Simulation summary

| formula | space group | case | theory | remark | result |
|---|---|---|---|---|---|
| B(NH2)2–NHB(NH2)2 cluster model of boron nitride with its B–N bond cleaved by acid hydrolysis with H3O⁺ in aqueous solution | - | with 3 extra explicit water molecules and 1 M etchant, via an associative route | PBE0-D3(BJ)/SMD//B3LYP-D4 | this method missed its lab check; probably overstates the barrier, as another protonated group would leave first | ΔG‡ at 25 °C (maximum rise in G from the reactants or any prior minimum) 51.7 kJ mol⁻¹; decadic logarithm of the Eyring–Polanyi rate per bond in s⁻¹ at 25 °C with etchant at 1 mol dm⁻³ 3.7 |
| Mo (bcc) sigma-5 (310)[001] symmetric tilt boundary containing Pb | - | area per solute atom of 0.78 nm² | DFT (r2SCAN) | not checked against measurements | ΔE_seg,FS from substitutional bulk Mo, minimum-energy site on either fracture surface, negative if bound -4.13 eV |
| amorphous In-Ga-Zn oxide (In:Ga:Zn = 1:1:4) | - | O atom (bonded to 1 In and 3 Zn; 4.00 Å from the defect) at interstitial H (charge -1; as H on metal; nearest metals Zn at 1.7 Å, In at 2.0 Å, Zn at 2.8 Å, In at 3.3 Å and Zn at 3.4 Å) | HSE06 on r2SCAN geometries | such values missed their lab check; a learned potential made the glass; usually not the lowest form at this charge | ¹⁷O quadrupolar coupling constant C_Q -3.07 MHz |
| cubic hafnium nitride | #225 | interstitial Ge | RPBE on r2SCAN geometries | not checked against measurements; it pushes an atom of N off its site | solution energy of Ge relative to bulk Ge 8.19 eV |